Computed values

triclinic calcium lanthanum ruthenium oxide Ca2LaRuO6 (P-1) by DFT (r2SCAN) => main component Vzz of the EFG tensor at La -7.75 ×10²¹ V/m², EFG asymmetry parameter η at the La site 0.24, magnitude of CQ(La) 38.6 MHz, highest zero-field quadrupole resonance frequency of the La nuclei 8.22 MHz
orthorhombic lanthanum cobalt gallium carbide LaCo2GaC (Cmcm) by DFT (r2SCAN) => main component Vzz of the EFG tensor at C -2.76 ×10²¹ V/m², EFG asymmetry parameter η at the C site 0.26
cubic ytterbium nickel hydride YbNiH3 (Pm-3m) by DFT (r2SCAN) => main component Vzz of the EFG tensor at Yb 0.00 ×10²¹ V/m², main component Vzz of the EFG tensor at Ni 0.00 ×10²¹ V/m², main component Vzz of the EFG tensor at H 0.39 ×10²¹ V/m², EFG asymmetry parameter η at the H site 0.00, magnitude of CQ(H) 0.027 MHz, highest zero-field quadrupole resonance frequency of the H nuclei 0.020 MHz
monoclinic silver nickel tin fluoride Ag2NiSnF8 (P2/m) by r²SCAN+U => main component Vzz of the EFG tensor at Sn 7.82 ×10²¹ V/m², EFG asymmetry parameter η at the Sn site 0.27
monoclinic Ti4Zr2C3S3 (C2/c) by DFT (r2SCAN) => main component Vzz of the EFG tensor at Zr -1.24 ×10²¹ V/m², EFG asymmetry parameter η at the Zr site 0.36, magnitude of CQ(Zr) 5.26 MHz, highest zero-field quadrupole resonance frequency of the Zr nuclei 1.54 MHz
orthorhombic yttrium indium neptunium oxide Y2InNpO8 (Cmmm) by DFT (r2SCAN) => main component Vzz of the EFG tensor at Y -6.50 ×10²¹ V/m², EFG asymmetry parameter η at the Y site 0.14, main component Vzz of the EFG tensor at In -28.7 ×10²¹ V/m², EFG asymmetry parameter η at the In site 0.41, magnitude of CQ(In) 535 MHz, highest zero-field quadrupole resonance frequency of the In nuclei 88.0 MHz
tetragonal scandium nickel silicide ScNi2Si3 (I4/mmm) by DFT (r2SCAN) => main component Vzz of the EFG tensor at Sc 0.86 ×10²¹ V/m², EFG asymmetry parameter η at the Sc site 0.00, magnitude of CQ(Sc) 4.56 MHz, highest zero-field quadrupole resonance frequency of the Sc nuclei 0.977 MHz
K2W3O9(TeO3) (P21/c) by DFT (r2SCAN) => main component Vzz of the EFG tensor at Te -44.8 ×10²¹ V/m², EFG asymmetry parameter η at the Te site 0.16
monoclinic Ag2CaGeF8 (P2/m) by DFT (r2SCAN) => main component Vzz of the EFG tensor at Ge -3.66 ×10²¹ V/m², EFG asymmetry parameter η at the Ge site 0.84, magnitude of CQ(Ge) 17.3 MHz, highest zero-field quadrupole resonance frequency of the Ge nuclei 2.72 MHz
monoclinic lithium lanthanum tetraphosphate (C2/c) by DFT (r2SCAN) => main component Vzz of the EFG tensor at Li -0.101 ×10²¹ V/m², EFG asymmetry parameter η at the Li site 0.33, magnitude of CQ(Li) 0.098 MHz, highest zero-field quadrupole resonance frequency of the Li nuclei 0.050 MHz, main component Vzz of the EFG tensor at La -6.32 ×10²¹ V/m², EFG asymmetry parameter η at the La site 0.35
SrZr2N3 (Immm) by DFT (r2SCAN) => main component Vzz of the EFG tensor at Sr 3.92 ×10²¹ V/m², EFG asymmetry parameter η at the Sr site 0.63, magnitude of CQ(Sr) 28.9 MHz, highest zero-field quadrupole resonance frequency of the Sr nuclei 4.66 MHz, main component Vzz of the EFG tensor at Zr 5.04 ×10²¹ V/m², EFG asymmetry parameter η at the Zr site 0.04
orthorhombic SbO5P (Fddd) by DFT (r2SCAN) => main component Vzz of the EFG tensor at Sb -23.3 ×10²¹ V/m², EFG asymmetry parameter η at the Sb site 0.47, magnitude of CQ(Sb) 306 MHz, highest zero-field quadrupole resonance frequency of the Sb nuclei 88.4 MHz, main component Vzz of the EFG tensor at P 2.45 ×10²¹ V/m², EFG asymmetry parameter η at the P site 0.26
rhombohedral intermetallic YRh4Ga2Al (R-3m) by DFT (r2SCAN) => main component Vzz of the EFG tensor at Y -3.31 ×10²¹ V/m², EFG asymmetry parameter η at the Y site 0.00, main component Vzz of the EFG tensor at Ga 3.21 ×10²¹ V/m², EFG asymmetry parameter η at the Ga site 0.00, magnitude of CQ(Ga) 13.3 MHz, highest zero-field quadrupole resonance frequency of the Ga nuclei 6.64 MHz
orthorhombic potassium gadolinium cadmium telluride KGdCdTe3 (Cmcm) by r²SCAN+rVV10 => main component Vzz of the EFG tensor at K 0.30 ×10²¹ V/m², EFG asymmetry parameter η at the K site 0.88, magnitude of CQ(K) 0.443 MHz, highest zero-field quadrupole resonance frequency of the K nuclei 0.248 MHz, main component Vzz of the EFG tensor at Gd 8.32 ×10²¹ V/m², EFG asymmetry parameter η at the Gd site 0.08
tetragonal intermetallic CaY5Ru4 (P4/mmm) by DFT (r2SCAN) => main component Vzz of the EFG tensor at Ca -1.07 ×10²¹ V/m², EFG asymmetry parameter η at the Ca site 0.00, magnitude of CQ(Ca) 1.06 MHz, highest zero-field quadrupole resonance frequency of the Ca nuclei 0.227 MHz
orthorhombic potassium silver antimonide K2AgSb (Cmcm) by r²SCAN+rVV10 => main component Vzz of the EFG tensor at K -1.00 ×10²¹ V/m², EFG asymmetry parameter η at the K site 0.56, magnitude of CQ(K) 1.46 MHz, highest zero-field quadrupole resonance frequency of the K nuclei 0.768 MHz, main component Vzz of the EFG tensor at Ag -18.6 ×10²¹ V/m², EFG asymmetry parameter η at the Ag site 0.17
cubic intermetallic Mg2Pd (Fd-3m) by DFT (r2SCAN) => main component Vzz of the EFG tensor at Pd -5.72 ×10²¹ V/m², EFG asymmetry parameter η at the Pd site 0.00, magnitude of CQ(Pd) 91.3 MHz, highest zero-field quadrupole resonance frequency of the Pd nuclei 27.4 MHz
tetragonal strontium rhodium antimonide SrRh2Sb2 (I4/mmm) by DFT (r2SCAN) => main component Vzz of the EFG tensor at Sr -2.06 ×10²¹ V/m², EFG asymmetry parameter η at the Sr site 0.00, magnitude of CQ(Sr) 15.2 MHz, highest zero-field quadrupole resonance frequency of the Sr nuclei 2.53 MHz, main component Vzz of the EFG tensor at Rh -2.27 ×10²¹ V/m², EFG asymmetry parameter η at the Rh site 0.00
tetragonal Pt2CaGeSi (P4/nmm) by DFT (r2SCAN) => main component Vzz of the EFG tensor at Ca 0.77 ×10²¹ V/m², EFG asymmetry parameter η at the Ca site 0.00, magnitude of CQ(Ca) 0.758 MHz, highest zero-field quadrupole resonance frequency of the Ca nuclei 0.162 MHz, main component Vzz of the EFG tensor at Ge -2.41 ×10²¹ V/m², EFG asymmetry parameter η at the Ge site 0.00
monoclinic potassium strontium cadmium bromide KSrCdBr5 (C2/c) by r²SCAN+rVV10 => main component Vzz of the EFG tensor at K 1.82 ×10²¹ V/m², EFG asymmetry parameter η at the K site 0.16, magnitude of CQ(K) 2.65 MHz, highest zero-field quadrupole resonance frequency of the K nuclei 1.33 MHz, main component Vzz of the EFG tensor at Sr -5.04 ×10²¹ V/m², EFG asymmetry parameter η at the Sr site 0.23
rhombohedral Y6Se2S3 (R-3m) by DFT (r2SCAN) => main component Vzz of the EFG tensor at Se 2.06 ×10²¹ V/m², EFG asymmetry parameter η at the Se site 0.00
orthorhombic cesium palladium rhodium sulfide Cs2Pd2RhS4 (Fmmm) by r²SCAN+rVV10 => main component Vzz of the EFG tensor at S 4.75 ×10²¹ V/m², EFG asymmetry parameter η at the S site 0.77, magnitude of CQ(S) 7.97 MHz, highest zero-field quadrupole resonance frequency of the S nuclei 4.36 MHz
orthorhombic sodium nickel selenide Na2NiSe2 (Cmc21) by DFT (r2SCAN) => main component Vzz of the EFG tensor at Ni -12.6 ×10²¹ V/m², EFG asymmetry parameter η at the Ni site 0.01, magnitude of CQ(Ni) 49.4 MHz, highest zero-field quadrupole resonance frequency of the Ni nuclei 24.7 MHz
ZnTiNb2O8 (P2) by DFT (r2SCAN) => main component Vzz of the EFG tensor at Zn 3.92 ×10²¹ V/m², EFG asymmetry parameter η at the Zn site 0.38, magnitude of CQ(Zn) 11.6 MHz, highest zero-field quadrupole resonance frequency of the Zn nuclei 3.38 MHz, main component Vzz of the EFG tensor at Ti -3.58 ×10²¹ V/m², EFG asymmetry parameter η at the Ti site 0.60
tetragonal intermetallic Sr2CaGa (P4/mmm) by DFT (r2SCAN) => main component Vzz of the EFG tensor at Sr 0.46 ×10²¹ V/m², EFG asymmetry parameter η at the Sr site 0.00, magnitude of CQ(Sr) 3.42 MHz, highest zero-field quadrupole resonance frequency of the Sr nuclei 0.571 MHz, main component Vzz of the EFG tensor at Ca 0.48 ×10²¹ V/m², EFG asymmetry parameter η at the Ca site 0.00
rhombohedral Ta2O11Se2 (R-3m) by r²SCAN+rVV10 => main component Vzz of the EFG tensor at Ta 3.58 ×10²¹ V/m², EFG asymmetry parameter η at the Ta site 0.00, magnitude of CQ(Ta) 275 MHz, highest zero-field quadrupole resonance frequency of the Ta nuclei 58.9 MHz, main component Vzz of the EFG tensor at Se -11.3 ×10²¹ V/m², EFG asymmetry parameter η at the Se site 0.00
orthorhombic intermetallic BaSrMg6 (Amm2) by DFT (r2SCAN) => main component Vzz of the EFG tensor at Ba 0.68 ×10²¹ V/m², EFG asymmetry parameter η at the Ba site 0.98, magnitude of CQ(Ba) 3.85 MHz, highest zero-field quadrupole resonance frequency of the Ba nuclei 2.21 MHz, main component Vzz of the EFG tensor at Sr -1.83 ×10²¹ V/m², EFG asymmetry parameter η at the Sr site 0.62
hexagonal intermetallic HfZrAl (P63/mmc) by DFT (r2SCAN) => main component Vzz of the EFG tensor at Hf 12.1 ×10²¹ V/m², EFG asymmetry parameter η at the Hf site 0.00, magnitude of CQ(Hf) 984 MHz, highest zero-field quadrupole resonance frequency of the Hf nuclei 211 MHz, main component Vzz of the EFG tensor at Zr 3.03 ×10²¹ V/m², EFG asymmetry parameter η at the Zr site 0.00
monoclinic intermetallic Sr2PdSn3 (Cm) by DFT (r2SCAN) => main component Vzz of the EFG tensor at Pd -2.18 ×10²¹ V/m², EFG asymmetry parameter η at the Pd site 0.28, magnitude of CQ(Pd) 34.8 MHz, highest zero-field quadrupole resonance frequency of the Pd nuclei 10.3 MHz
Ti5Rh4Ga (P4/mmm) by DFT (r2SCAN) => main component Vzz of the EFG tensor at Ga -2.02 ×10²¹ V/m², EFG asymmetry parameter η at the Ga site 0.00, magnitude of CQ(Ga) 8.36 MHz, highest zero-field quadrupole resonance frequency of the Ga nuclei 4.18 MHz
trigonal intermetallic ZrNb3Co8 (P3m1) by DFT (r2SCAN) => main component Vzz of the EFG tensor at Zr 0.35 ×10²¹ V/m², EFG asymmetry parameter η at the Zr site 0.00, magnitude of CQ(Zr) 1.51 MHz, highest zero-field quadrupole resonance frequency of the Zr nuclei 0.453 MHz
orthorhombic calcium palladium germanide Ca2Pd2Ge3 (Cmcm) by DFT (r2SCAN) => main component Vzz of the EFG tensor at Pd -3.55 ×10²¹ V/m², EFG asymmetry parameter η at the Pd site 0.79, magnitude of CQ(Pd) 56.7 MHz, highest zero-field quadrupole resonance frequency of the Pd nuclei 15.5 MHz